Simulation summary

RhSi (space group Pnma), Cl trapped at a vacancy of Si; PBEsol on rescaled r2SCAN geometries (remark: not checked against measurements); log10 of the vacancies per host atom needed to trap half of the Cl (100 °C) -68.6; log10 of the vacancies per host atom needed to trap half of the Cl (400 °C) -38.2; log10 of the vacancies per host atom needed to trap half of the Cl (800 °C) -24.1